{"compound": "In₆Te₃SeS₂", "system": "isolated sheet", "method": "MACE-MPA-0 (machine-learned potential)", "ΔE_mix vs. isostructural 2D In₂TeSe and 2D In₂TeS [meV/atom]": 1.842}